DFT results

RP Sr$_{2}$HfO$_{4}$, fully relaxed, space group P42/ncm, axes of the ideal Ruddlesden-Popper cell with a ≤ b
functional: r²SCAN+rVV10
remark: not checked against measurements
mean bond angle at the anions that join octahedra: 170.9 degrees